First-principles data

Within HSE06 on r2SCAN+rVV10 geometries, layered hexagonal phase of GaN containing beryllium at 16.7% and hafnium at 16.7% of the cation sites, constrained to stay flat (fully relaxed, single Ga32Be8Hf8N48 SQS) (remark: not checked against measurements) is found to have a highest filled level relative to the wurtzite phase's (aligned at the anions) of 0.92 eV and a lowest empty level relative to the wurtzite phase's (aligned at the anions) of 0.01 eV. Within rev-vdW-DF2, the band of the Mo-O stretch of O bonded to Mo and Si (one mode per cell) at the reacting site after the step MoO2Cl2 → MoO2Cl* + Cl* on bare Si(100), with buckled dimers (p(2×2)) (1.2 nm² cell) (remark: not checked against measurements; the product may have lower forms) is found to have an infrared intensity (per cell, field normal to the surface) of 0.5 km/mol. Within RPBE, Cu solute atom at a CSL interface of Mo(110) and Ti(0001) (one solute atom per 1.05 nm², with Ti strained 1.4% and -0.6% to fit a 15:14 surface-cell match at 0.4° rotation) (remark: the same calculation in r2SCAN missed its lab check; an idealized interface, with no sites tried inside the Ti; the partner has distorted; may depend strongly on the coverage; the host has moments that may be an artifact) is found to have a Rice-Wang change in the work of separation per solute atom (negative if embrittling) (solute on the Mo fracture surface) of 0.36 eV. Within PBEsol ΔSCF on r2SCAN+rVV10 geometries, a C atom (bonded to H and 2 O) of intact adsorbed HCOOH on fluorinated m-HfO2(001) with 7.6 bridging F/nm² (coverage = 0.95/nm2) (remark: not checked against measurements; one of several forms of this termination; the surface is metastable, as it has a lower form; less sure, as electrons probably drifted into a level that the hole pulls down) is found to have a core-level C 1s binding-energy shift (relative to C bonded to H and 2 O in gaseous HCOOH) of -0.55 eV. cleavage of the Si-N bond of SiF2-NH in ring SiF2NH(SiH2NH), a cluster model of silicon nitride, by HF plus H3O⁺ in water (explicit solvation by 3 extra waters, 1 molar etchant in preassociated form, associative channel) was studied in r2SCAN-D4/SMD//B3LYP-D4 (remark: this method missed its lab check; rough, as its top isn't a saddle; ωB97M-V's Si-N barriers are far below those from measured etch rates), where its Gibbs energy barrier at 25 °C (largest rise from the reactants or any minimum reached first) equals 29.5 kJ/mol and its log10 of the Eyring rate per bond in s⁻¹ (25 °C, 1 mol/L of preassociated etchant) equals 7.6. The reaction Al(SCH3)2* + CH3SH(g) → Al(SCH3)3* + H* (on O) at a top Al atom (originally bonded to 3 O) on clean (0001) facet of α-Al2O3 (cell area 1.37 nm²) was studied in r2SCAN+rVV10 (remark: not checked against measurements), where its reaction energy of the ligand's uptake equals -2.64 eV. Within DD-RSH-CAM, a lithium atom occupying a silicon lattice site in C1 N4 Si2 (space group Aea2) is found to have a distance from the Li atom to its nearest neighbour, N (charge +3) of 1.83 Å, a displacement of the Li atom from the lattice site (charge +3) of 2.85 Å, a distance from the Li atom to its nearest neighbour, N (charge 0) of 1.87 Å, a displacement of the Li atom from the lattice site (charge 0) of 0.16 Å, a distance from the Li atom to its nearest neighbour, N (charge -1) of 1.90 Å and a displacement of the Li atom from the lattice site (charge -1) of 0.18 Å. A Ga atom (bonded to 4 O at 1.87 to 1.92 Å; 3.3 Å from the defect's centre; 0.5 Å into the amorphous InGaZnO4 from the interface) at a Ga vacancy with added 2 H (charge +1; 2.0 Å into the amorphous InGaZnO4 from the interface) in a stack of a-Al2O3/a-InGaZnO4 stack was studied in HSE06 ΔSCF (remark: atoms' shifts narrowly missed their lab check; one small model of the interface; includes a wider rearrangement of the stack), where its core-level Ga 2p binding-energy shift (relative to the mean line inside the amorphous InGaZnO4 without the defect) equals 0.37 eV. An interstitial hydrogen atom paired with a substitutional phosphorus atom on the molybdenum site in Mo (space group Im-3m) (cell with 108 lattice sites, defect–defect distance 2.91 Å, 2 bridging host atoms, H 4-fold coordinated to Mo) was studied in r2SCAN meta-GGA (remark: not checked against measurements), where its binding energy (positive if they attract) equals 0.055 eV. Within HSE06 hybrid DFT, a beryllium atom occupying a gallium lattice site complexed with an antimony vacancy in zinc-blende GaSb (space group F-43m) (energetically preferred configuration in each charge state) (remark: not checked against measurements) is found to have a lowest principal value of the elastic dipole (positive if it expands the crystal) (charge +2, Fermi level at the valence band top) of 5.2 eV, a middle principal value of the elastic dipole (positive if it expands the crystal) (charge +2, Fermi level at the valence band top) of 5.2 eV and a highest principal value of the elastic dipole (positive if it expands the crystal) (charge +2, Fermi level at the valence band top) of 6.4 eV. A Zn atom (bonded to 4 O; 3.35 Å from the defect) at interstitial H (charge -1; as H on metal; nearest metals Ga at 1.6 Å, Ga at 2.7 Å, Ga at 2.9 Å, Zn at 3.2 Å and Zn at 3.4 Å) in amorphous In-Ga-Zn oxide (In:Ga:Zn = 1:2:1) was studied in HSE06 on r2SCAN geometries (remark: such values missed their lab check; a learned potential made the glass; usually not the lowest form at this charge), where its quadrupole coupling C_Q of ⁶⁷Zn equals 28.4 MHz. Within r2SCAN meta-GGA, a vanadium atom occupying a hafnium lattice site in Hf1 O4 Si1 (space group I4_1/amd) is found to have a Bader charge of the V atom (defect charge +1) of 2.39 e, a Bader charge of the V atom (defect charge 0) of 2.27 e, a Bader charge of the V atom (defect charge -1) of 2.03 e and a Bader charge of the V atom (defect charge -2) of 1.58 e.